At the HISS level, the H interstitial at Si3N4/polar Al0.25Ga0.75N interfaces (2.0 Å into the amorphous Si3N4 from interface 2, the N face, (000-1), of Al0.25Ga0.75N against Si3N4, bonded to 1 N at charge +1, bonded to 1 N at charge -1) (remark: one site in one model; a metastable level in HSE06; includes a wider rearrangement of the stack; the defect moves or rebonds away from this site; the H stays a proton, with its electrons on the stack's own atoms; not converged with the cell's size; the same calculation in HSE06 missed its lab check) shows a transition level above valence band of Al0.25Ga0.75N (0/-1) of 1.44 eV. According to r2SCAN-D4/SMD//B3LYP-D4, the aqueous cleavage of the Si-O bond of Si(OSiH3)3-OSiH3 (a cluster model of SiO2) by H3PO4 with H3O⁺ (3 further explicit waters, etchant at 1 mol/L, its parts already together, associative path) (remark: this method missed its lab check; the change with temperature is unreliable) has a log10 of the Eyring rate per bond in s⁻¹ (80 °C, 1 mol/L of preassociated etchant) of -2.0 and a log10 of the Eyring rate per bond in s⁻¹ (160 °C, 1 mol/L of preassociated etchant) of -1.4.